LDA predicts that UFeSn (No. 189) (remark: doubtful) has a density of states within about 0.2 eV of the Fermi level of 1.605 states/eV per atom, a spin polarisation near the Fermi level of 76.30 % and a largest spin moment on one atom of 1.431 μB.
HSE06 gives Si₂CSn (No. 25) (at 4.5 GPa) a computed band gap of 0.00 eV.